Simulation summary

Formula & System & Functional & Remark & Result \\
\hline
aqueous Si(NH2)(OH)2-OSiH3 + H3PO4 reaction (Si–O cleavage, silicon oxynitride cluster model) & 1 M etchant, 3 more waters treated explicitly, associative channel & ωB97M-V/SMD//B3LYP-D4 & this method missed its lab check; no saddle was found, so a constrained structure stands in for it & Gibbs energy of the first transition state relative to the separated reactants (Si-O forms, 25 °C) 7.6 kJ/mol \\
aqueous cleavage of the Si-O bond of Si(CH2SiH3)(OH)2-OSiH3 (a cluster model of a low-k film or a silane's monolayer) by water & in neat water with 3 additional explicit waters, associative route & PBE0-D3(BJ)/SMD//B3LYP-D4 & this method missed its lab check; in ωB97M-V/SMD it lies below a neighboring minimum, so is no barrier from that side & Gibbs energy of the first transition state relative to the separated reactants (Si-O forms and 2 H transfers, 25 °C) 92.1 kJ/mol; Gibbs energy of the second transition state relative to the separated reactants (Si-O breaks and H transfer, 25 °C) 93.2 kJ/mol \\
Si-Cl bond breaking on halogen-etched silicon with H2O as the attacking species (Si(SiH3)3-Cl cluster, aq.) & in neat water with 3 additional explicit waters, associative route & ωB97M-V/C-PCM//B3LYP-D4 & this method missed its lab check; no saddle was found, so a constrained structure stands in for it & Gibbs energy of the first transition state relative to the separated reactants (Si-O forms, 25 °C) 28.7 kJ/mol \\
the aqueous cleavage of the Ge-Si bond of Ge(SiH3)2F-SiH3 (a cluster model of SiGe) by HF & 3 further explicit waters, etchant at 1 mol/L, associative path & ωB97M-V/SMD//B3LYP-D4 & this method missed its lab check; in ωB97M-V/SMD it lies below a neighboring minimum, so is no barrier from that side & Gibbs energy of the first transition state relative to the separated reactants (Ge-F forms and H transfer, 25 °C) 34.7 kJ/mol \\
OH⁻-induced splitting of SiF3-OSi(OH)F2 (SiO2 model cluster) at its Si–O bond under aqueous conditions & 1 M etchant, 3 more waters treated explicitly, associative channel & ωB97M-V/SMD//B3LYP-D4 & this method missed its lab check; no saddle was found, so a constrained structure stands in for it & Gibbs energy of the first transition state relative to the separated reactants (Si-O forms, 25 °C) -41.4 kJ/mol \\
HF-facilitated splitting of the Si–N linkage of SiF3-NHSiH3 (a molecular model of silicon nitride) by water in aqueous media & 1 M etchant, 3 more waters treated explicitly, associative channel & r2SCAN-D4/SMD//B3LYP-D4 & this method missed its lab check; in ωB97M-V/SMD it lies below a neighboring minimum, so is no barrier from that side; the vibrations don't confirm a saddle & Gibbs energy of the first transition state relative to the separated reactants (Si-O forms, 25 °C) 26.7 kJ/mol \\
oxidation of the Si–H bond in Si(OH)F2-H by HO2⁻ in water & with 3 extra water molecules treated explicitly, 1 mol L⁻¹ etchant, oxidation via a multistep mechanism & ωB97M-V/SMD//B3LYP-D4 & this method missed its lab check; the vibrations don't confirm a saddle & Gibbs energy of the first transition state relative to the separated reactants (Si-O forms, 25 °C) 24.7 kJ/mol \\
aqueous oxidation of the Si-H bond of Si(OSiH3)3-H (a cluster model of silicon's native oxide) by H2O2 with HF & stepwise oxidation mechanism, with 3 additional explicit waters, etchant as a preformed complex at 1 M & ωB97M-V/C-PCM//B3LYP-D4 & this method missed its lab check; in ωB97M-V/SMD it lies below a neighboring minimum, so is no barrier from that side & Gibbs energy of the first transition state relative to the separated reactants (Si-O forms and H transfer, 25 °C) 85.3 kJ/mol \\
Si-H scission by HF (aq., Si(GeH3)F2-H cluster for SiGe) & 1 M etchant, 3 more waters treated explicitly, associative channel & ωB97M-V/SMD//B3LYP-D4 & this method missed its lab check; in ωB97M-V/SMD it lies below a neighboring minimum, so is no barrier from that side & Gibbs energy of the first transition state relative to the separated reactants (Si-F forms and H transfer, 25 °C) 24.9 kJ/mol \\
aqueous Ge–H oxidation of Ge, modeled by the cluster Ge(GeH3)2F-H, with HO2⁻ as the oxidizing agent & with 3 extra water molecules treated explicitly, 1 mol L⁻¹ etchant, oxidation via a multistep mechanism & ωB97M-V/C-PCM//B3LYP-D4 & this method missed its lab check; no saddle was found, so a constrained structure stands in for it & Gibbs energy of the first transition state relative to the separated reactants (Ge-O forms, 25 °C) 20.5 kJ/mol \\
the aqueous cleavage of the Si-O bond of SiF3-OB(OH)2 (a cluster model of borosilicate glass) by acid hydrolysis with H3O⁺ & 3 further explicit waters, etchant at 1 mol/L, associative path & ωB97M-V/C-PCM//B3LYP-D4 & this method missed its lab check; no saddle was found, so a constrained structure stands in for it; probably too high, as the hydronium must stay beside the bond & Gibbs energy of the first transition state relative to the separated reactants (Si-O forms, 25 °C) 49.9 kJ/mol \\
H3PO4-induced Ge–O bond rupture in the germanium model cluster Ge(GeH3)3–OH in aqueous media & 1 M etchant, 3 more waters treated explicitly, associative channel & PBE0-D3(BJ)/SMD//B3LYP-D4 & this method missed its lab check; no saddle was found, so a constrained structure stands in for it & Gibbs energy of the first transition state relative to the separated reactants (Ge-O forms, 25 °C) 52.1 kJ/mol \\
wet-etch step in which HF in water breaks the Si–Si bond of the SiH3-SiH3 model of silicon & 1 M etchant, 3 more waters treated explicitly, associative channel & ωB97M-V/C-PCM//B3LYP-D4 & this method missed its lab check; in ωB97M-V/SMD it lies below a neighboring minimum, so is no barrier from that side & Gibbs energy of the first transition state relative to the separated reactants (Si-F forms and 2 H transfers, 25 °C) 94.8 kJ/mol \\
aqueous cleavage of the Sb-O bond of Sb(OH)2-OSb(OH)2 (a cluster model of the native oxide of a III-V compound of Sb) by HF & 1 M etchant, 3 more waters treated explicitly, associative channel & LC-ωPBE-D3(BJ)/SMD//B3LYP-D4 & this method missed its lab check; in ωB97M-V/SMD it lies below a neighboring minimum, so is no barrier from that side & Gibbs energy of the first transition state relative to the separated reactants (Sb-F forms and 2 H transfers, 25 °C) 26.1 kJ/mol \\
neutral Si–N hydrolysis of Si(OH)3-NHSiF3 (Si3N4 cluster model) in water & in neat water with 3 additional explicit waters, associative route & r2SCAN-D4/SMD//B3LYP-D4 & this method missed its lab check; in ωB97M-V/SMD it lies below a neighboring minimum, so is no barrier from that side & Gibbs energy of the first transition state relative to the separated reactants (Si-O forms and 2 H transfers, 25 °C) 65.6 kJ/mol \\
the aqueous cleavage of the Si-Br bond of SiH3-Br by acid hydrolysis with H3O⁺ & 3 further explicit waters, etchant at 1 mol/L, associative path & ωB97M-V/SMD//B3LYP-D4 & this method missed its lab check; no saddle was found, so a constrained structure stands in for it; probably too high, as the hydronium must stay beside the bond & Gibbs energy of the first transition state relative to the separated reactants (Si-O forms, 25 °C) 54.4 kJ/mol \\
the aqueous cleavage of the Ge-Ge bond of GeH(OH)2-GeH3 (a cluster model of germanium) by F⁻ & 3 further explicit waters, etchant at 1 mol/L, associative path & ωB97M-V/SMD//B3LYP-D4 & this method missed its lab check; in ωB97M-V/SMD it lies below a neighboring minimum, so is no barrier from that side & Gibbs energy of the first transition state relative to the separated reactants (Ge-F forms, 25 °C) 39.9 kJ/mol \\
the aqueous cleavage of the Ge-Ge bond of GeH2F-GeH3 (a cluster model of germanium) by OH⁻ & 3 further explicit waters, etchant at 1 mol/L, associative path & r2SCAN-D4/SMD//B3LYP-D4 & this method missed its lab check; no saddle was found, so a constrained structure stands in for it; in ωB97M-V/SMD it lies below a neighboring minimum, so is no barrier from that side & Gibbs energy of the first transition state relative to the separated reactants (Ge-O forms, 25 °C) 29.0 kJ/mol \\
reaction of the F⁻ anion with SiF3–GeH3 (model compound for SiGe) that cleaves the Si–Ge linkage in water & 1 M etchant, 3 more waters treated explicitly, associative channel & DLPNO-CCSD(T)/CBS//B3LYP-D4 plus ωB97M-V/SMD solvation & this method missed its lab check; no saddle was found, so a constrained structure stands in for it; in ωB97M-V/SMD it lies below a neighboring minimum, so is no barrier from that side & Gibbs energy of the first transition state relative to the separated reactants (Si-F forms, 25 °C) 33.4 kJ/mol \\
the aqueous cleavage of the Si-O bond of Si(OH)F2-OSiH3 (a cluster model of SiO2) by F⁻ & 3 further explicit waters, etchant at 1 mol/L, associative path & ωB97M-V/C-PCM//B3LYP-D4 & this method missed its lab check; no saddle was found, so a constrained structure stands in for it & Gibbs energy of the first transition state relative to the separated reactants (Si-F forms, 25 °C) 24.6 kJ/mol \\
Si–H bond scission by NH3(aq) in the SiH(SiH3)2–H cluster model of Si & with 3 extra water molecules treated explicitly, 1 mol L⁻¹ etchant, direct pathway involving no adduct & LC-ωPBE-D3(BJ)/SMD//B3LYP-D4 & this method missed its lab check; no saddle was found, so a constrained structure stands in for it & Gibbs energy of the first transition state relative to the separated reactants (Si-N forms and Si-H breaks, 25 °C) 162.8 kJ/mol \\
the aqueous cleavage of the In-Sb bond of In(OH)2(H2O)-SbH2 (a cluster model of InSb) by OH⁻ & 3 further explicit waters, etchant at 1 mol/L, hydrolysis & ωB97M-V/C-PCM//B3LYP-D4 & this method missed its lab check; no saddle was found, so a constrained structure stands in for it; includes the metal's uptake of water; the metal may hold too few waters & Gibbs energy of the first transition state relative to the separated reactants (In-O forms and In-Sb breaks, 25 °C) 40.4 kJ/mol \\
the aqueous cleavage of the Hf-O bond of Hf(OH)3-OHf(OH)3 (a cluster model of HfO2) by H2PO4⁻ & 3 further explicit waters, etchant at 1 mol/L, a path on which the metal first binds the new group & LC-ωPBE-D3(BJ)/SMD//B3LYP-D4 & this method missed its lab check; in ωB97M-V/SMD it lies below a neighboring minimum, so is no barrier from that side; includes the metal's uptake of water; the metal may hold too few waters; forms with a further bridge, which can be much lower, were left out & Gibbs energy of the first transition state relative to the separated reactants (Hf-O forms, 25 °C) -67.0 kJ/mol; Gibbs energy of the second transition state relative to the separated reactants (H transfer, 25 °C) -81.9 kJ/mol \\
the aqueous cleavage of the Si-O bond of Si(OH)3-OGa(OH)2(H2O) (a cluster model of a silicate of Ga) by water (helped by H3PO4) & 3 further explicit waters, etchant at 1 mol/L, associative path & LC-ωPBE-D3(BJ)/SMD//B3LYP-D4 & this method missed its lab check; in ωB97M-V/SMD it lies below a neighboring minimum, so is no barrier from that side; includes the metal's uptake of water; the metal may hold too few waters; forms with a further bridge, which can be much lower, were left out & Gibbs energy of the first transition state relative to the separated reactants (Si-O forms, 25 °C) 43.4 kJ/mol \\
Ga–P bond oxidation in Ga(OH)2(H2O)-PH2 (GaP cluster model) by aqueous Br2 & with 3 extra water molecules treated explicitly, 1 mol L⁻¹ etchant, oxidation via a multistep mechanism & ωB97M-V/C-PCM//B3LYP-D4 & this method missed its lab check; no saddle was found, so a constrained structure stands in for it; in ωB97M-V/SMD it lies below a neighboring minimum, so is no barrier from that side; includes the metal's uptake of water; the metal may hold too few waters & Gibbs energy of the first transition state relative to the separated reactants (P-Br forms and Br-Br breaks, 25 °C) -3.9 kJ/mol \\
Si–Sn bond oxidation in Si(OH)3-SnH3 (SiGeSn cluster model) by aqueous H2O2 & with 3 extra water molecules treated explicitly, 1 mol L⁻¹ etchant, oxidation via a multistep mechanism & ωB97M-V/SMD//B3LYP-D4 & this method missed its lab check; the vibrations don't confirm a saddle & Gibbs energy of the first transition state relative to the separated reactants (Si-O forms, 25 °C) 56.4 kJ/mol \\
aqueous reaction between the HF2⁻ anion and SiH3-Cl that breaks the Si–Cl bond & 1 M etchant, 3 more waters treated explicitly, associative channel & DLPNO-CCSD(T)/CBS//B3LYP-D4 plus ωB97M-V/SMD solvation & this method missed its lab check; no saddle was found, so a constrained structure stands in for it & Gibbs energy of the first transition state relative to the separated reactants (Si-F forms, 25 °C) 26.3 kJ/mol; Gibbs energy of the second transition state relative to the separated reactants (Si-Cl breaks, 25 °C) -7.5 kJ/mol \\
aqueous cleavage of the Si-O bond of Si(CH(CH3)2)(OH)2-OSiH3 (a cluster model of a low-k film or a silane's monolayer) by water & in neat water with 3 additional explicit waters, associative route & PBE0-D3(BJ)/SMD//B3LYP-D4 & this method missed its lab check; in ωB97M-V/SMD it lies below a neighboring minimum, so is no barrier from that side & Gibbs energy of the first transition state relative to the separated reactants (Si-O forms and 2 H transfers, 25 °C) 100.0 kJ/mol; Gibbs energy of the second transition state relative to the separated reactants (Si-O breaks and H transfer, 25 °C) 103.0 kJ/mol \\
oxidation by aqueous H2O2 of the Si–H bond in SiGe modeled as a Si(GeH3)(SiH3)(OH)–H cluster & with 3 extra water molecules treated explicitly, 1 mol L⁻¹ etchant, oxidation via a multistep mechanism & ωB97M-V/SMD//B3LYP-D4 & this method missed its lab check; in ωB97M-V/SMD it lies below a neighboring minimum, so is no barrier from that side & Gibbs energy of the first transition state relative to the separated reactants (Si-O forms and H transfer, 25 °C) 71.0 kJ/mol \\
the aqueous cleavage of the Si-C bond of Si(OH)F2-CH3 (a cluster model of a low-k organosilicate) by acid hydrolysis with H3O⁺ & 3 further explicit waters, etchant at 1 mol/L, associative path & ωB97M-V/SMD//B3LYP-D4 & this method missed its lab check; in ωB97M-V/SMD it lies below a neighboring minimum, so is no barrier from that side; probably too high, as the hydronium must stay beside the bond & Gibbs energy of the first transition state relative to the separated reactants (Si-O forms and H transfer, 25 °C) 67.4 kJ/mol \\
the aqueous oxidation of the Si-Si bond of SiH2(OH)-Si(SiH3)3 (a cluster model of silicon) by peracetic acid & 3 further explicit waters, etchant at 1 mol/L, multistep oxidation & LC-ωPBE-D3(BJ)/SMD//B3LYP-D4 & this method missed its lab check; in ωB97M-V/SMD it lies below a neighboring minimum, so is no barrier from that side & Gibbs energy of the first transition state relative to the separated reactants (Si-O forms and H transfer, 25 °C) 68.9 kJ/mol \\
Si-Si bond scission by HF(aq) in SiH(GeH3)(SiH3)-SiH3 (a molecular model of SiGe) & 1 M etchant, 3 more waters treated explicitly, associative channel & PBE0-D3(BJ)/SMD//B3LYP-D4 & this method missed its lab check; in ωB97M-V/SMD it lies below a neighboring minimum, so is no barrier from that side & Gibbs energy of the first transition state relative to the separated reactants (Si-F forms and 2 H transfers, 25 °C) 79.8 kJ/mol \\